## amorphous SiO2 slab bearing 4.1 OH per square nanometer of surface, band of the bend of OH bonded to Si (mixed with the Si-O stretch of OH bonded to Si; motion of the slab's own bonds; the lower in wavenumber of 2 such; one mode per cell) at the reacting site before the step O-H* + Si(nPr)Cl3 → O-Si(nPr)Cl2* + HCl, supercell cross-section 1.5 nm²
GGA-PBEsol results
remark: not checked against measurements; one small patch, and a learned potential made the glass; less sure, as it couples to atoms that were held; rough, from few k-points
I_IR per cell (in-plane, x + y): 380 km/mol

## otherwise clean Si(001)-2×1, band of the Ge-H stretch of GeH bonded to three Si (one mode per cell) at the reacting site before the step Cl* + H* → HCl(g) (at neighbouring atoms of two dimers in one row (Ge-Cl and Ge-H)), 2.4 nm² cell
rev-vdW-DF2 results
remark: not checked against measurements
IR intensity per cell from the dynamic dipole normal to the surface: 14 km/mol